We ran DFT-PBEsol on the (110) surface of Hf5Se4 in I4/m (21.9 Å film) and found that its E_vac − E_F is 3.51 eV. When a (101)-oriented surface of Zr4ZnSb in No. 124 (t_film = 6.5 Å) is calculated with DFT-r2SCAN, the E_vac − E_F is 3.65 eV.